First-principles data

- Mo(PF3)6 (g) + 18 HCOOH (g) = Mo (s) + 18 CO2 (g) + 6 PH3 (g) + 18 HF (g): optB88-vdW//rev-vdW-DF2 (remark: this method missed its lab check, putting depositions too far uphill) electronic energy change of the reaction, ΔE 11.79 eV, reaction free energy ΔG(T = 200 °C, p_i = 1 bar for each gas) -5.42 eV, reaction free energy ΔG(T = 300 °C, p_i = 1 bar for each gas) -8.53 eV, reaction free energy ΔG(T = 400 °C, p_i = 1 bar for each gas) -11.65 eV
- reaction of TiBr4 with Si2Cl6 to form Ti(SiCl3)Br3 and SiBrCl3 in the gas phase: transition-state theory with Eckart tunneling on r2SCAN-D4//ωB97X-D3(BJ) (remark: not checked against measurements) base-10 logarithm of the limiting high-pressure rate constant k_∞ in cm³ molecule⁻¹ s⁻¹ at 100 °C -48.8, base-10 logarithm of the limiting high-pressure rate constant k_∞ in cm³ molecule⁻¹ s⁻¹ at 200 °C -41.7, base-10 logarithm of the limiting high-pressure rate constant k_∞ in cm³ molecule⁻¹ s⁻¹ at 300 °C -37.1, base-10 logarithm of the limiting high-pressure rate constant k_∞ in cm³ molecule⁻¹ s⁻¹ at 400 °C -33.9
- InGaZnO4 with an amorphous structure, O atom (bonded to 2 Ga and 1 Zn; 3.67 Å from the defect) at an O vacancy holding one H (charge -1; as H on metal; the missing O was bonded to 2 Ga and 2 Zn; nearest metals Zn at 2.0 Å, Ga at 2.0 Å, Zn at 2.0 Å, Ga at 2.4 Å and Zn at 3.3 Å): LAK on r2SCAN geometries (remark: such values missed their lab check; a learned potential made the glass; metals trap two of the electrons, and in HSE06 such forms are almost never as stable as charge +1) C_Q(¹⁷O) 4.39 MHz
- monoclinic hafnium oxide, V_{O} center, charge -2, spin 1, on the O site with 4 Hf at a mean 2.20 Å, about C1 symmetry, nucleus: Hf with 6 O at 2.06 to 2.28 Å, 3.86 Å from the atom with the most spin: HSE06 (remark: the ground state is unsure) spin density integrated over the atom's Voronoi cell 0.170 electrons, s-orbital spin population in the atom's PAW sphere 0.002 electrons, local p-channel spin population (PAW-sphere projection) 0.003 electrons, d-orbital spin population in the atom's PAW sphere 0.116 electrons
- B19 MoIr (space group Pmma), single-crystalline, (001) top surface, in-plane current with I ⟂ [010], specularity parameter p = 0 at all surfaces: r2SCAN + a Boltzmann size-effect model (remark: not checked against measurements; its bulk resistivity comes from a calculation that missed its lab check; the phonons aren't converged) film resistivity ρ at t = 5 nm, T = 295 K 17.0 μΩ-cm, film resistivity ρ at t = 10 nm, T = 295 K 14.3 μΩ-cm, film resistivity ρ at t = 20 nm, T = 295 K 12.7 μΩ-cm
- Hf0.5Zr0.5O2 in the monoclinic P21/c phase with cation-site fractions of 12.5% Y and 6.25% Ti and a compensating O-site vacancy fraction of 3.12%, cell and ions relaxed to zero stress, single Hf13Zr13Y4Ti2O62 SQS cell: LDA (remark: not checked against measurements) minimum pseudocubic lattice parameter 5.109 Å, pseudocubic lattice parameter b_pc, with a_pc ≤ b_pc ≤ c_pc 5.176 Å, long-axis lattice parameter of the pseudocubic cell 5.219 Å
- C11b MoSi2 (112)[1-10] symmetric tilt GB with Al on Mo sites, number of solute atoms per unit GB area = 2.44 nm⁻²: r2SCAN closest Al-Si approach 2.65 Å, expansion normal to the boundary relative to the clean boundary 0.13 Å
- bond scission in a free Ir(CO)2(NO) molecule to form Ir(CO)(NO) and CO: CCSD(T)//ωB97X-D3(BJ) (remark: not checked against measurements; some of this molecule's thresholds have a large triples correction) BDE(0 K) 1.42 eV
- Pca2_1 Hf0.5Zr0.5O2:Al with 6.25% Al on the cation sublattice and 1.56% compensating plus 1.56% uncompensated V_O on the O sublattice, stress-free, single Hf15Zr15Al2O62 special quasirandom structure, collective polarization reversal through the nonpolar tetragonal intermediate: LDA (remark: the same calculation in r2SCAN+rVV10 missed its lab check; the tetragonal structure is distorted; real films switch at far lower fields) E_c (intrinsic, max. path slope, forward) 9.7 MV/cm, backward-switching intrinsic E_c, from the steepest gradient of the energy–polarization path 4.9 MV/cm
- a-Si3N4 with 4.3 NH2/nm² and 4.3 NH/nm², full inhibitor layer of dichlorodimethylsilane (bound by SiMe2Cl2 + H* → SiC2H6Cl* + HCl), 1.16 nm² periodic slab, molecular surface concentration 2.6 nm⁻²: r2SCAN+rVV10 (remark: one patch of a glass that a learned potential made; the slab has a lower form) slab HOMO energy vs. vacuum -5.22 eV, conduction-band edge of the slab with respect to the vacuum level -1.21 eV
- the gas-phase dissociative electron attachment e⁻ + SiH2(AsH3) → SiH(AsH3) + H⁻: PBE0-D3(BJ)//ωB97X-D3(BJ) (remark: not checked against measurements) 0 K thermochemical threshold energy 2.48 eV
- regular As-As bond near the Al2O3/As-terminated In0.5Ga0.5As(001) interface, 1.2 Å into the In0.5Ga0.5As from interface 1, the upper As-terminated (001) face of In0.5Ga0.5As against Al2O3, total charge 0, reaction: among the atoms of As-As + HF, a step that breaks As-As, Al-O and F-H and forms As-As, As-H, Al-F and Al-F: r2SCAN (remark: one path at one site in one model; an end point may not be fully relaxed; the path dips below its start; not checked against measurements) E_IS relative to neutral site + HF(g) -0.22 eV
- amorphous phase of In-Ga-Zn-O with 1:3:6 cation stoichiometry, O atom (bonded to 1 Ga and 3 Zn; 3.81 Å from the defect) at an O vacancy (charge +2; the missing O was bonded to 1 Ga and 3 Zn; nearest metals Zn at 2.1 Å, Ga at 2.3 Å, Zn at 2.5 Å, Zn at 2.6 Å and Zn at 3.1 Å): r2SCAN (remark: not checked against measurements; a learned potential made the glass; includes a lasting rearrangement of the glass; without the cell's charged background, about 0.2 eV higher per unit of positive charge; with the core hole its sign may differ) O 1s BE shift (initial state only) vs. mean O BE of the defect-free film 0.22 eV, O 1s BE shift (initial state only, same atom, defective minus pristine) 0.07 eV
- the second transition state in the aqueous cleavage of the Si-N bond of Si(NH2)3-NHSiH3 (a cluster model of silicon nitride) by water (helped by acetic acid), 3 further explicit waters, etchant at 1 mol/L, associative path; at this point: H transfer: B3LYP-D4/C-PCM Si–N_LG distance (LG: leaving group) 1.759 Å, unsigned wavenumber of the imaginary mode 724 cm⁻¹
- Y_W in a-WN, averaged over the different sites: r2SCAN (remark: not checked against measurements; a learned potential made the glass) E_f of the substitutional defect relative to bulk Y and bulk W -2.23 eV
- CN adlayer on the Ru(10-15) surface, in-plane cell area 1.35 nm²: rev-vdW-DF2 (remark: lies above a mixture of thinner and denser layers in rev-vdW-DF2) mean energy of formation per adspecies at a surface density of 10.3 nm⁻², relative to CH4(g), NH3(g) and H2(g) 2.01 eV